Simulation summary

With PET-OMat-S (machine-learned potential), we obtain for Cu₅La₂Ni₅ in Amm2, no. 38 (ε_biax = -1.5% in the (001) plane) a volume of 14.6 Å³ per atom.
With PBEsol, we obtain for Ge₃Si₁₂Sn in Cm, no. 8 (ε_biax = +0.8% in the (100) plane) a volume of 21.5 Å³ per atom.